{"formula": "BeAl2O4", "sg": "Pnma", "lab value": "band gap = 9.0 eV (approximate value), density = 3.69 g/cm³ (chrysoberyl, X-ray density from cell)", "xc": "HSE06", "calculated minimum direct energy gap [eV]": 8.38, "theoretical density [g/cm^3]": 3.72, "formation energy with respect to competing phases [meV atom⁻¹]": -17}
{"formula": "Cr2CuSe3Cl", "sg": "Ima2", "lab value": "Cr2CuSe3Cl (spinel, Fd-3m): saturation moment per atom = 0.629 μB", "xc": "r²SCAN", "site magnetic moment (max.) [μB]": 2.99, "μ_0M_s [T]": 0.49, "FM stabilisation energy against the most favourable competing order [meV per magnetic atom]": 10}